| Crystal | Space group | Method | Result |
|---|---|---|---|
| hexagonal B<sub>3</sub>Ba<sub>3</sub>F<sub>5</sub>O<sub>9</sub>Sr<sub>4</sub> | P6<sub>3</sub>mc | r2SCAN | c-axis hole effective mass 17 m_0 |
| monoclinic calcium pyrotantalate | C2/m | r2SCAN | m* of holes at 38° from the c-axis 1.4 m_0; m<sub>h</sub> at 38° to the (100) plane normal 2.7 m_0; m<sub>h</sub>* along b 5.9 m_0 |